Calculated properties

gaseous AuI2, name: gold diiodide
functional: binary-encounter-Bethe (BEB) theory on Hartree-Fock orbitals with an ωB97M-V threshold
remark: not checked against measurements; Hartree-Fock's electronic state may differ from DFT's
total electron ionization (EI) cross-section maximum: 15.0 Å²
electron kinetic energy at the ionisation cross-section peak (E_peak): 62 eV

gaseous TiCl(NH2)2, name: diamidochlorotitanium
functional: binary-encounter-Bethe (BEB) theory on Hartree-Fock orbitals with an ωB97M-V threshold
remark: not checked against measurements; Hartree-Fock's electronic state may differ from DFT's
total electron ionization (EI) cross-section maximum: 11.9 Å²
electron kinetic energy at the ionisation cross-section peak (E_peak): 74 eV

gaseous SiF3(NH3), name: amminetrifluorosilicon
functional: binary-encounter-Bethe (BEB) theory on Hartree-Fock orbitals with an ωB97M-V threshold
remark: not checked against measurements
total electron ionization (EI) cross-section maximum: 8.06 Å²
electron kinetic energy at the ionisation cross-section peak (E_peak): 102 eV

gaseous Ru(allyl)Br(CO), name: (allyl)bromo(carbonyl)ruthenium
functional: binary-encounter-Bethe (BEB) theory on Hartree-Fock orbitals with an ωB97M-V threshold
remark: not checked against measurements; Hartree-Fock's electronic state may differ from DFT's
total electron ionization (EI) cross-section maximum: 18.4 Å²
electron kinetic energy at the ionisation cross-section peak (E_peak): 76 eV

gaseous SiF2BrI, name: bromodifluoroiodosilane
functional: binary-encounter-Bethe (BEB) theory on Hartree-Fock orbitals with an ωB97M-V threshold
remark: not checked against measurements
total electron ionization (EI) cross-section maximum: 12.0 Å²
electron kinetic energy at the ionisation cross-section peak (E_peak): 72 eV

gaseous ZrCpBr3, name: tribromo(cyclopentadienyl)zirconium
functional: binary-encounter-Bethe (BEB) theory on Hartree-Fock orbitals with an ωB97M-V threshold
remark: not checked against measurements; Hartree-Fock's electronic state may differ from DFT's
total electron ionization (EI) cross-section maximum: 25.3 Å²
electron kinetic energy at the ionisation cross-section peak (E_peak): 68 eV

gaseous WH2F, name: fluorodihydridotungsten
functional: binary-encounter-Bethe (BEB) theory on Hartree-Fock orbitals with an ωB97M-V threshold
remark: not checked against measurements; Hartree-Fock's electronic state may differ from DFT's
total electron ionization (EI) cross-section maximum: 6.77 Å²
electron kinetic energy at the ionisation cross-section peak (E_peak): 78 eV

gaseous TeH(NCO), name: hydrido(isocyanato)tellurium
functional: binary-encounter-Bethe (BEB) theory on Hartree-Fock orbitals with an ωB97M-V threshold
remark: not checked against measurements
total electron ionization (EI) cross-section maximum: 8.98 Å²
electron kinetic energy at the ionisation cross-section peak (E_peak): 73 eV

gaseous YCp3, name: tris(cyclopentadienyl)yttrium
functional: binary-encounter-Bethe (BEB) theory on Hartree-Fock orbitals with an ωB97M-V threshold
remark: not checked against measurements; Hartree-Fock's electronic state may differ from DFT's
total electron ionization (EI) cross-section maximum: 36.7 Å²
electron kinetic energy at the ionisation cross-section peak (E_peak): 72 eV

gaseous GeCl3(acac), name: (acetylacetonato)trichlorogermane
functional: binary-encounter-Bethe (BEB) theory on Hartree-Fock orbitals with an ωB97M-V threshold
remark: not checked against measurements
total electron ionization (EI) cross-section maximum: 24.6 Å²
electron kinetic energy at the ionisation cross-section peak (E_peak): 78 eV

gaseous P(vinyl)2, name: divinylphosphorus
functional: binary-encounter-Bethe (BEB) theory on Hartree-Fock orbitals with an ωB97M-V threshold
remark: not checked against measurements
total electron ionization (EI) cross-section maximum: 13.0 Å²
electron kinetic energy at the ionisation cross-section peak (E_peak): 68 eV

gaseous Pt(CO)2(NH3), name: amminedicarbonylplatinum
functional: binary-encounter-Bethe (BEB) theory on Hartree-Fock orbitals with an ωB97M-V threshold
remark: not checked against measurements; Hartree-Fock's electronic state may differ from DFT's
total electron ionization (EI) cross-section maximum: 14.8 Å²
electron kinetic energy at the ionisation cross-section peak (E_peak): 84 eV

gaseous NbO(OMe), name: methoxooxoniobium
functional: binary-encounter-Bethe (BEB) theory on Hartree-Fock orbitals with an ωB97M-V threshold
remark: not checked against measurements; Hartree-Fock's electronic state may differ from DFT's
total electron ionization (EI) cross-section maximum: 10.3 Å²
electron kinetic energy at the ionisation cross-section peak (E_peak): 81 eV

gaseous PH2(SiH3), name: (silyl)phosphine
functional: binary-encounter-Bethe (BEB) theory on Hartree-Fock orbitals with an ωB97M-V threshold
remark: not checked against measurements
total electron ionization (EI) cross-section maximum: 8.84 Å²
electron kinetic energy at the ionisation cross-section peak (E_peak): 60 eV

gaseous GeH2MeCl, name: chloro(methyl)germane
functional: binary-encounter-Bethe (BEB) theory on Hartree-Fock orbitals with an ωB97M-V threshold
remark: not checked against measurements
total electron ionization (EI) cross-section maximum: 10.1 Å²
electron kinetic energy at the ionisation cross-section peak (E_peak): 68 eV

gaseous GaMeBr, name: bromo(methyl)gallium
functional: binary-encounter-Bethe (BEB) theory on Hartree-Fock orbitals with an ωB97M-V threshold
remark: not checked against measurements
total electron ionization (EI) cross-section maximum: 10.2 Å²
electron kinetic energy at the ionisation cross-section peak (E_peak): 65 eV

gaseous ZnEt2(py), name: diethyl(pyridine)zinc
functional: binary-encounter-Bethe (BEB) theory on Hartree-Fock orbitals with an ωB97M-V threshold
remark: not checked against measurements
total electron ionization (EI) cross-section maximum: 26.2 Å²
electron kinetic energy at the ionisation cross-section peak (E_peak): 76 eV

gaseous Si(iPr)3, name: triisopropylsilicon
functional: binary-encounter-Bethe (BEB) theory on Hartree-Fock orbitals with an ωB97M-V threshold
remark: not checked against measurements
total electron ionization (EI) cross-section maximum: 27.8 Å²
electron kinetic energy at the ionisation cross-section peak (E_peak): 72 eV

gaseous WCl4, name: tungsten tetrachloride
functional: binary-encounter-Bethe (BEB) theory on Hartree-Fock orbitals with an ωB97M-V threshold
remark: not checked against measurements; Hartree-Fock's electronic state may differ from DFT's
total electron ionization (EI) cross-section maximum: 16.0 Å²
electron kinetic energy at the ionisation cross-section peak (E_peak): 72 eV

gaseous CoCl(CO), name: carbonylchlorocobalt
functional: binary-encounter-Bethe (BEB) theory on Hartree-Fock orbitals with an ωB97M-V threshold
remark: not checked against measurements; Hartree-Fock's electronic state may differ from DFT's
total electron ionization (EI) cross-section maximum: 8.31 Å²
electron kinetic energy at the ionisation cross-section peak (E_peak): 86 eV

gaseous TiMeCl3, name: trichloro(methyl)titanium
functional: binary-encounter-Bethe (BEB) theory on Hartree-Fock orbitals with an ωB97M-V threshold
remark: not checked against measurements; Hartree-Fock's electronic state may differ from DFT's
total electron ionization (EI) cross-section maximum: 15.1 Å²
electron kinetic energy at the ionisation cross-section peak (E_peak): 73 eV

gaseous [Cu(iPr-amd)]2, name: (N,N'-diisopropylacetamidinato)copper dimer
functional: binary-encounter-Bethe (BEB) theory on Hartree-Fock orbitals with an ωB97M-V threshold
remark: not checked against measurements; its ionization threshold is unsure; Hartree-Fock's electronic state may differ from DFT's
total electron ionization (EI) cross-section maximum: 52.7 Å²
electron kinetic energy at the ionisation cross-section peak (E_peak): 85 eV

gaseous RuH(CO), name: carbonylhydridoruthenium
functional: binary-encounter-Bethe (BEB) theory on Hartree-Fock orbitals with an ωB97M-V threshold
remark: not checked against measurements; Hartree-Fock's electronic state may differ from DFT's
total electron ionization (EI) cross-section maximum: 9.27 Å²
electron kinetic energy at the ionisation cross-section peak (E_peak): 78 eV

gaseous Ru(CO)3(NH3), name: amminetricarbonylruthenium
functional: binary-encounter-Bethe (BEB) theory on Hartree-Fock orbitals with an ωB97M-V threshold
remark: not checked against measurements; Hartree-Fock's electronic state may differ from DFT's
total electron ionization (EI) cross-section maximum: 17.2 Å²
electron kinetic energy at the ionisation cross-section peak (E_peak): 85 eV